Calculated properties

Crystal	Space group	Case	Functional	Result
Fe$_{3}$Zr$_{2}$Si	P6$_{3}$/mmc, #194	-	PBEsol+DMFT at 600 K with a fixed double counting	magnetic ions' share of the states at the poorer edge of the gap by DMFT, taken as 0 if there is no gap or a wide band sets it 0.00 %; mean lasting moment of the Fe atoms by DMFT 1.05 μB
Ti10Ga3Sb3	Fmm2	u: 4.1, double counting: fixed, bands: r2scan, kelvin: 600	r2SCAN+DMFT at 600 K with U = 4.1 eV and a fixed double counting	magnetic ions' share of the states at the poorer edge of the gap by DMFT, taken as 0 if there is no gap or a wide band sets it 0.00 %